{"compound": "CaZr4Al2C3", "space_group": "P-3m1", "method": "r2SCAN", "density [g/cm³]": 4.73, "energy above competing phases [meV/atom]": 115, "cohesive energy [eV/atom]": 6.16, "states at Fermi level [per eV per atom]": 0.39}
{"compound": "PtSbPo", "space_group": "P213", "method": "r2SCAN", "shear modulus [GPa]": 39, "Young's modulus [GPa]": 102}
{"compound": "HfSn2O6", "space_group": "P42/mnm", "method": "the study of doping limits (r2SCAN, against HSE06's band edges)", "p-type doping limit above the valence-band top [eV]": 0.59, "n-type doping limit below the conduction-band bottom [eV]": -0.56}
{"compound": "La3Nb8O24", "space_group": "C2/m", "method": "r2SCAN", "net moment [μB/atom]": 0.00}
{"compound": "CoMnTe2", "space_group": "P-3m1", "method": "r2SCAN", "net moment [μB/atom]": 1.50}
{"compound": "ZnCl2", "space_group": "P4_2/mnm", "method": "r2SCAN+rVV10", "net moment [μB/atom]": 0.00}
{"compound": "MgHg2ZnSe4", "space_group": "I-4", "method": "r2SCAN", "electronic permittivity by r2SCAN": 7.51}
{"compound": "Dy6H8O3Cl4", "space_group": "P3m1", "method": "r2SCAN+rVV10", "holes' least distance to the next band, among the states near their edge [eV]": 0.12, "hole mass in the lightest direction [mₑ]": 0.24, "distance from the holes' edge to the other spin's [eV]": 0.00, "holes' distance to the next band at their edge [eV]": 0.12}
{"compound": "PbHfS3(1 0 1) surface", "space_group": "Pnma", "system": "slab: large", "method": "the study of adsorption in HSE06 (starting from r2SCAN+rVV10's structures)", "adsorption energy of CO by HSE06 [eV]": -0.45}
{"compound": "TlCu2Te2", "space_group": "P-3m1", "method": "r2SCAN", "density [g/cm³]": 7.54, "energy above competing phases [meV/atom]": 32, "states at Fermi level [per eV per atom]": 0.46}
{"compound": "Cu3PSe4", "space_group": "Pmn21", "system": "(010) surface", "method": "r2SCAN", "surface energy [J/m2]": 0.23}
{"compound": "Sc4GeSe3", "space_group": "Pnnm", "method": "r2SCAN", "energy of formation [eV/atom]": -1.66}
{"compound": "V3WNi2N", "space_group": "Fd-3m", "method": "r2SCAN", "net moment [μB/atom]": 0.00}
{"compound": "CaAuH", "space_group": "Cmcm", "system": "(021) surface", "method": "r2SCAN", "work function [eV]": 4.08}
{"compound": "ZrTaC2", "space_group": "P6_3/mmc", "method": "r2SCAN", "net moment [μB/atom]": 0.00}
{"compound": "TaWFeCoGeSi(1 1 1) surface", "space_group": "P1", "system": "no spin", "method": "r2SCAN", "remark": "may be polar", "surface energy [J/m2]": 2.70}